First-principles data

r2SCAN run on Ta2AlC (space group P6_3/mmc), potassium diffusion by exchange with a vacancy, on the Al sublattice, in a pair with one Al vacancy finished: K magnetic moment at the saddle point = 0 μB, defect relaxation volume in the saddle-point configuration = 13.3 Å^3, shortest K–Ta separation in the transition-state geometry = 2.77 Å, shortest K–Al separation in the transition-state geometry = 3.08 Å
rev-vdW-DF2 run on N2H4* → NH2NH* + H* on Ru(0001) precovered with 2.9 tmm nm⁻², 1.02 nm² cell, tmm: trimethylenemethane finished: r(N···H) of the scissile bond in the transition structure = 1.48 Å, TS imaginary mode frequency with a frozen slab (absolute value) = 1164 cm⁻¹, net atomic Bader charges summed over the adsorbate in the transition state = -0.21 e, ZPE correction to E_a,fwd = -0.28 eV
RPBE//r²SCAN+rVV10 run on α-cristobalite SiO2(101) slab with 4.9 single Si–OH groups per square nanometer of surface, reaction Ga-O-H* + ZrCl4 → Ga-O-ZrCl3* + HCl (next cycle's ligand exchange; following O-H* + GaMe3 → O-GaMe2* + CH4 and then O-GaMe2* + H2O → O-GaMe(OH)* + CH4 and then O-GaMe(OH)* + H2O → O-Ga(OH)2* + CH4; the grafted Ga is bonded to one O and one OH of the surface), simulation cell of area 1.63 nm² (remark: r2SCAN+rVV10 missed its lab check on barriers; the starting surface has a lower form) finished: activation energy from the adsorbed state = 0.87 eV, E_TS relative to the separated reactants = 0.51 eV, reverse energy barrier from the product state before desorption = 0.04 eV, overall barrier height including desorption, max(E_j − E_i) over all states i and later states j = 0.87 eV
r2SCAN run on interstitial hydrogen near the interfaces of a Hf0.5Zr0.5O2/SiO2 bilayer dielectric on Si(001), 0.7 Å into the amorphous SiO2 from interface 2, the first interface of SiO2 with Hf0.5Zr0.5O2, bonded to 1 O at charge +1, bonded to 1 Hf at charge -1, Fermi level at the VBM of Si, against H2 molecules (remark: one site in one model; its depth differs with its charge; not checked against measurements) finished: defect formation energy E_f for q = -1 = 0.39 eV
r2SCAN run on amorphous In-Ga-Zn oxide (In:Ga:Zn = 5:1:3), O atom (neighbours Ga at 1.88 Å (which has 5 O), Zn at 1.94 Å (5 O), Zn at 2.03 Å (4 O), In at 2.31 Å (6 O); 2.54 Å from the defect) at interstitial H (charge -1; as H on metal; nearest metals Zn at 1.7 Å, Zn at 1.9 Å, In at 2.3 Å, Ga at 2.4 Å and Zn at 3.1 Å) (remark: such values missed their lab check; a learned potential made the glass; usually not the lowest form at this charge) finished: ¹⁷O NMR quadrupolar coupling parameter C_Q = 1.64 MHz, electric-field-gradient (EFG) asymmetry η = 0.55
binary-encounter-Bethe (BEB) theory on G0W0 levels//ωB97X-D3(BJ) run on gaseous GaH2(OH), name: dihydrido(hydroxo)gallium (remark: this method missed its lab check) finished: maximum total EI cross section = 5.91 Å²
r²SCAN+rVV10 run on polar orthorhombic (Pca21) ZrO2 with La on 6.25% of the cation sites and compensating vacancies on 1.56% of the O sites, (111) film at -3% biaxial strain, one quasi-random Zr30La2O63 cell, uniform polarization reversal with the polar and spacer layers swapping roles (remark: not checked against measurements) finished: ΔE_sw (switching barrier) = 40.9 meV per formula unit, energy difference between the reversed and initial states at fixed dopant positions = 36.2 meV per formula unit, c-axis spontaneous polarization, half the polarization change on switching = 50.8 μC cm⁻², spontaneous polarization along the film normal = 30.7 μC cm⁻²
DD-r²SCAN run on cubic yttrium oxide, substitutional vanadium on the yttrium site, minimum-energy configuration at every charge state (remark: the supercell may bias an open shell's anisotropy; not checked against measurements) finished: lowest principal value of the force dipole tensor at defect charge q = +1, Fermi level at the top of the valence band (positive when it dilates the crystal) = -15.8 eV, intermediate principal value of the elastic dipole tensor (positive = expansive) for charge state +1, Fermi level at the VBM = -14.4 eV, maximum eigenvalue of the elastic dipole tensor P_ij for q = +1 and E_F = E_VBM (positive = expansive) = -13.7 eV